First-principles data

formula	system	theory	remark	harmonic wavenumber [cm-1]
SiO2(101) (α-cristobalite, 4.9 single silanols/nm²)	band of the C-C stretch of CH bonded to two C and Ru (the lower in wavenumber of 2 such; one mode per cell) at the reacting site before the step O-Ru(C5H5)* + H2O + H2O → O-Ru(OH)* + CpH + H2O (earlier: RuCp2 binds at O-H and loses Cp as CpH), simulation cell of 1.6 nm²	DFT (PBEsol)	such values missed their lab check in r2SCAN+rVV10	1106